DFT results

At the B3LYP-D4/C-PCM level, the second transition state for Si–O bond breaking in SiO$_2$ wet etching by aqueous HF with H$_3$O⁺ (cluster model Si(OH)$_3$-OSi(OH)$_2$F) (3 further explicit waters, etchant at 1 mol/L, its parts already together, associative path; at this point: H transfer) shows a Si–O distance to the leaving group of 1.872 angstrom and a magnitude of the imaginary vibrational frequency of 523 cm⁻¹. At the r2SCAN molecular dynamics level, one impact of a neutral 25 eV Xe atom on single MoS$_2$ sheet (normal-incidence trajectory aimed 0.1 Å off the highest Mo, 1.77 Å from one top-layer S and 1.80 Å from another, slab at 0 K, depths from the highest host atom, positive downward) (remark: one trajectory, not a mean) shows a projectile depth position (t = 1.3 fs) of -3.72 angstrom, a projectile depth position (t = 11.6 fs) of -3.10 angstrom, a projectile depth position (t = 22.4 fs) of -2.45 angstrom, a projectile depth position (t = 33.5 fs) of -1.80 angstrom, a projectile depth position (t = 46.4 fs) of -1.17 angstrom and a projectile depth position (t = 69.2 fs) of -0.48 angstrom. According to r2SCAN+rVV10, F$_2$/Si(111):CH$_3$, with each top-layer Si bonded to a single CH$_3$ (coverage 0.87 per nm², reacted: split into CH3F (with CH3 from the surface, unbound) and F (on Si), 1 F-F bond opened) has a closest bonding distance of adsorbate F to surface Si of 1.64 angstrom and a closest bonding distance of adsorbate F to surface C of 1.39 angstrom. According to HSE06, near-interface N vacancy in Si$_3$N$_4$/GaN(1-100) (interface 2, 6.3 Å into GaN, 4×Ga coordination) (remark: one site in one model) has an integrated spin density in charge state 0 of 1 Bohr magnetons, a shortest Ga···Ga separation across the vacancy, charge state 0 of 2.91 angstrom and a largest Hirshfeld-projected spin on any one atom, an Ga atom, charge state 0 of 0.16 Bohr magnetons. According to r2SCAN ΔSCF on r2SCAN+rVV10 geometries, a C atom (in C2H6Al; bonded to 3 H and Al; one of 2 alike) of the adsorbed product of the step AlMe3 → AlMe2* + Me* on clean Au(111) surface (at a coverage of 0.86/nm²) (remark: not checked against measurements; the real surface's full reconstruction is left out; the product may have lower forms) has a ΔBE(C 1s) vs. C bonded to 3 H and Al in AlMe3(g) (adsorbate-free surface work function added) of -1.51 eV, an initial-state part of the C 1s shift (relative to C bonded to 3 H and Al in gaseous AlMe3, after adding the adsorbate-free surface's work function) of 0.68 eV and a final-state (screening) part of the C 1s shift (relative to C bonded to 3 H and Al in gaseous AlMe3, after adding the adsorbate-free surface's work function) of -2.19 eV. According to transition-state theory on r2SCAN+rVV10 with PBEsol's prefactor, one adsorbed O atom on an V(110) substrate (remark: this method missed its lab check on barriers; the slab's magnetism may be an artefact) has a jump rate per path along the easiest diffusion direction at 25 °C of 1700 s⁻¹, a jump rate per path along the easiest diffusion direction at 100 °C of 150000 s⁻¹, a jump rate per path along the easiest diffusion direction at 250 °C of 2.4e+07 s⁻¹ and a jump rate per path along the easiest diffusion direction at 400 °C of 4.1e+08 s⁻¹. At the r2SCAN-D4/SMD//B3LYP-D4 with no outer waters level, the aqueous conversion of [GeCl2(H2O)] (trigonal pyramidal, singlet) to [GeCl2(H2O)2] (seesaw, singlet) (stoichiometry completed with H₂O(l)) (remark: not checked against measurements) shows a ΔG° at 25 °C of 13.1 kJ mol⁻¹. According to harmonic transition-state theory on RPBE//rev-vdW-DF2, the elementary step Si$_2$H$_6$* + I* → SiH$_3$SiH$_2$* + HI* on TiSi(210) with Si termination (b < c < a setting) (remark: only an estimate, as no saddle converged) has a base-10 logarithm of the per-site reverse rate constant in s⁻¹ at 300 °C and unit coverages of 8.2. At the r²SCAN level, a carbon–oxygen defect pair (CAs–OAs) in aluminum arsenide (AlAs) (charge 0, Cs symmetry, local vibrational mode: the 7th highest of 12 found about its light atoms, in a phonon gap) (remark: its lab check passed, but had no case like this; further local modes may be missing) shows a harmonic frequency ω of 267 cm⁻¹. According to r2SCAN-D4//ωB97X-D3(BJ), the gas-phase dissociative ionization e⁻ + Ni(OH)(dmap) → Ni(OH) + dmap⁺ (rearranged) + 2 e⁻ (dmap: 1-dimethylamino-2-propoxo) (remark: not checked against measurements) has a thermodynamic energy threshold E$_{thr}$ at 0 K of 9.09 eV. At the r²SCAN level, substitutional Mg on the Si site at the C-core 30° Shockley partial in cubic silicon carbide (SiC) (F-43m) (Burgers vector 1/6⟨112⟩, line along ⟨110⟩, glide plane (111), core structure: glide set, with its core atoms paired along the line, one defect per 12.3 Å of line) shows a d$_{NN}$(Mg) at the dislocation core, q = -1 of 2.08 angstrom, a Löwdin charge on Mg at the dislocation core in charge state -1 of 1.55 e, a Hirshfeld-projected atomic moment of magnesium at the dislocation core for defect charge -1 of 0.05 Bohr magnetons, a separation between the most favourable binding site and the centre of the dislocation core in charge state -1 of 1.7 angstrom and an excess Voronoi cell volume in the defect-free core at its preferred segregation site (charge state -1) of 10.6 %. According to LAK on r2SCAN geometries, an O atom (bonded to 1 In and 2 Ga; 3.97 Å from the defect) at an O vacancy holding two H (charge +2; as one H on metal and a hydroxyl; the missing O was bonded to 1 In and 2 Ga; nearest metals Ga at 1.9 Å, In at 1.9 Å, Ga at 3.1 Å, Ga at 3.2 Å and Ga at 3.6 Å) in amorphous In-Ga-Zn oxide (In:Ga:Zn = 2:3:1) (remark: such values missed their lab check; a learned potential made the glass; includes a lasting rearrangement of the glass) has a NQCC C_Q for ¹⁷O of 4.06 MHz. At the r²SCAN level, W diffusion along the Σ5 (001) twist grain boundary in bcc Mo (remark: this method missed its lab check) shows a diffusion barrier of the W_MoV_Mo pair along [310] of 1.12 eV, a diffusion barrier of the W_MoV_Mo pair along [-130] of 1.12 eV, an energy barrier for W interstitial or interstitialcy migration along [310] of 1.43 eV and an energy barrier for W interstitial or interstitialcy migration along [-130] of 1.43 eV. At the HSE06 ΔSCF on r2SCAN geometries level, an In atom (with a share of the trapped electrons; neighbours O at 2.10, 2.13, 2.21 and 2.36 Å; nearest metal In at 2.86 Å; 2.94 Å from the defect) at interstitial H (charge -1; as a hydroxyl; nearest metals In at 2.6 Å, Zn at 2.6 Å, Zn at 2.6 Å, In at 2.7 Å and In at 2.8 Å) in a-InGaZnO (In:Ga:Zn = 2:1:2) (remark: not checked against measurements; a learned potential made the glass; it may ionize in a larger cell; metals trap two of the electrons, and in HSE06 such forms are almost never as stable as charge +1; without the cell's charged background, about 0.2 eV higher per unit of positive charge) shows a ΔBE(In 3d) relative to the In mean in the defect-free film of -0.52 eV. At the r2SCAN ΔSCF on HSE06 geometries level, the mean line of the regular Ge atoms inside the amorphous GeO2 in a stack of (001)Ge/GeO$_2$ structure (remark: one small model of the interface; includes this model's interface dipole) shows a Ge 2p chemical shift from the average binding energy in the bulk-like region of the elemental Ge of 2.33 eV. At the r2SCAN on HSE06 geometries level, a silicon–hydrogen defect pair (Si$_\text{Ge}$–H$_\text{i}$) in germanium (Ge) (at the measured lattice, charge 0, spin 1/2, about C3v symmetry, nucleus: Ge with 4 Ge at 2.43 to 2.45 Å, 3.71 Å from the atom with the most spin, mean of 3 alike) (remark: this charge is never the stable one; probably depends on the cell's size) shows an integrated spin magnetization in the atom's Voronoi volume of 0.013 electrons.